indium hafnium sulfide InHf3S6 (#8) by r2SCAN+rVV10 → modulus of rigidity 21 GPa, modulus of elasticity 51 GPa
SrRu2Si2 (I4/mmm) by DFT-r2SCAN → majority-minus-minority spin polarisation of the current 0.00 %, ω_p,min over all directions 2.64 eV, intraband plasma frequency maximised over crystal directions 3.11 eV, ρ × λ 25.4 10⁻¹⁶ Ω m², best-axis ρλ product 22.9 10⁻¹⁶ Ω m², resistivity–mean free path product along the least favorable axis 32.9 10⁻¹⁶ Ω m²
LiLa3Mg2Ag3As6 (#157) by DFT-r2SCAN → total magnetic moment per atom 0.0 μB/atom
(107) intermetallic Pt4CuBe2 surface (#139) by DFT-r2SCAN → electron work function 5.3 eV
Ca2RuO6 (P42/mnm) by DFT-HSE06 → theoretical E_g^dir 1.30 eV
niobium vanadium cobalt silicide NbVCo2Si2 (#115) by DFT-r2SCAN → formation energy -0.6 eV atom⁻¹
Cs2La4IrSi11 (P-6m2) by DFT-r2SCAN → surface energy γ of the lowest-energy face in its most stable termination 0.30 J/m²
β-KBiSe2 by DFT-r2SCAN → total magnetic moment per atom 0.0 μB/atom